DFT results

Calculations on Si→Ga substitution at the NiSi$_2$(110)/Si(110) junction interface (1.59×10¹⁴ atoms/cm²) with r²SCAN (remark: an idealized interface; this method failed its lab check) yield an electron Schottky barrier height shift, doped minus undoped of 0.01 eV. Calculations on S in place of Si at the interface of TiSi(001) on Si(111) (1.95×10¹⁴ per cm²) with HSE06 (remark: a lone dopant may differ; an idealized interface; the same calculation in r2SCAN failed its lab check) yield an electron Schottky barrier height shift, doped minus undoped of -0.12 eV. Calculations on Sb substituting for Ge at the Y$_3$Ge$_5$(0001)/Ge(111) interface (1.2×10¹⁴ atoms/cm²) with HSE06 (remark: a coarse k-mesh; an idealized interface; the same calculation in r2SCAN failed its lab check) yield an electron Schottky barrier height shift, doped minus undoped of -0.01 eV. Calculations on Ge→In substitution at the NiGe(001)/Ge(001) junction interface (1.03×10¹⁴ atoms/cm²) with HSE06 (remark: the Fermi level reaches a band edge; a coarse k-mesh; this method puts another site lower; an idealized interface; the same calculation in r2SCAN failed its lab check) yield an electron Schottky barrier height shift, doped minus undoped of 0.01 eV.